Calculated properties

SrP2PtO6 [R-3m] | r²SCAN | harmonic average of the effective mass of holes over crystal directions 2.109 m₀